Ti2GaP3 [P-6m2] was studied in LDA, where its enthalpy of formation equals -0.74 eV per atom.